Calculated properties

amorphous InGaZnO4 of low density (4.75 g/cm³), In atom (bonded to 5 O; 3.75 Å from the defect) at an O vacancy (charge 0; the missing O was bonded to 3 In and 1 Ga; nearest metals In at 1.6 Å, In at 2.2 Å, In at 2.5 Å, Ga at 2.6 Å and Zn at 3.4 Å)
functional: LAK on r²SCAN geometries
remark: such values missed their lab check, which had only other elements; a learned potential made the glass
¹¹⁵In quadrupolar coupling constant C_Q: 262 MHz